Calculated properties

crystal, symmetry, system, method, remark, result
gaseous MoCl2F2, -, -, ωB97M-V//ωB97X-D3(BJ), -, ground-state spin multiplicity 3
formation of ScCl2* and Cl* from ScCl3* on the Al/Sc-terminated Al3Sc(111) slab with CH3CH(CH2)CH3 preadsorbed at a surface density of 3.4 nm⁻², -, simulation cell of 1.16 nm² in the surface plane, optB88-vdW//rev-vdW-DF2, "the same calculation in rev-vdW-DF2 missed its lab check on clean surfaces' barriers; the saddle has no imaginary mode on a rigid slab; the layer rearranges into a higher form than its reference, and a lower one may exist", "energy of the transition state relative to the gas-phase reactant -0.99 eV; energy of the transition state less that on the clean surface, both relative to the gas 1.35 eV"
gaseous HfF(NMe2)3, -, name: tris(dimethylamido)fluorohafnium, binary-encounter-Bethe (BEB) theory on G0W0 levels//ωB97X-D3(BJ), not checked against measurements, total electron-impact ionization cross section at 70 eV 31.6 Å²; total electron-impact ionization cross section at 100 eV 30.9 Å²; total electron-impact ionization cross section at 200 eV 24.8 Å²; total electron-impact ionization cross section at 500 eV 14.7 Å²; total electron-impact ionization cross section at 1000 eV 8.92 Å²
amorphous oxide with a metal composition of In:Ga:Zn = 1:1:2, -, "O atom (neighbours Ga at 1.87 Å (which has 3 O), Zn at 1.90 Å (4 O), In at 2.06 Å (6 O); 2.95 Å from the defect) at an O vacancy with one H 2.1 Å away (charge -1; as H on metal; the missing O was bonded to 1 Ga and 3 Zn; the metals nearest to the vacant site are Ga at 1.5 Å, Zn at 1.7 Å, Zn at 1.8 Å, Zn at 2.0 Å and Zn at 3.3 Å)", r²SCAN ΔSCF, "not checked against measurements; a learned potential made the glass; it may ionize in a larger cell; metals trap two of the electrons, and in HSE06 such forms are almost never as stable as charge +1; without the cell's charged background, about 0.2 eV higher per unit of positive charge", core-level O 1s binding-energy shift (relative to its element's mean in the defect-free film) -0.75 eV
amorphous Ga-Zn oxide (Ga:Zn = 2:1), -, "Ga atom (bonded to 4 O; 3.55 Å from the defect) at an O vacancy holding one H (charge +1; as H on metal; the missing O was bonded to 2 Ga and 1 Zn; nearest metals Ga at 1.7 Å, Zn at 2.0 Å, Ga at 2.5 Å, Zn at 2.9 Å and Ga at 3.1 Å)", r²SCAN, "not checked against measurements; a learned potential made the glass; includes a lasting rearrangement of the glass; without the cell's charged background, about 0.2 eV higher per unit of positive charge; with the core hole its sign may differ", initial-state Ga 1s binding-energy shift (relative to its element's mean in the defect-free film) 0.24 eV; initial-state Ga 1s binding-energy shift (relative to the same atom without the defect) 0.03 eV
otherwise hydrogen-covered germanium (110) face, -, "band of the bend of GeH bonded to three Ge (2 modes per cell) beside the reacting site before the step AsH3(g) → AsH2* + H* (at two bonded surface atoms (bare Ge and bare Ge)), lateral cell size 1.4 nm²", r²SCAN+rVV10, -, harmonic wavenumber (intensity-weighted mean) 579 cm-1; harmonic wavenumber with D in place of H 413 cm-1
ferroelectric LiNbO3, R3c, In on Nb's site, HSE, the host's gap is unsure, transition level above valence band (0/-2) 1.50 eV; transition level below conduction band (0/-2) 3.63 eV
reaction Al(CH3CH(CH2)CH3)2(Me-amd)* → Al(CH3CH(CH2)CH3)2* + Me-amd* on Al/Cu-terminated θ-CuAl2(101), -, "Me-amd: N,N'-dimethylacetamidinate", r²SCAN+rVV10//rev-vdW-DF2, the same calculation in rev-vdW-DF2 missed its lab check, activation barrier from the adsorbed reactant 0.31 eV; energy of the transition state relative to the gas-phase reactant -1.48 eV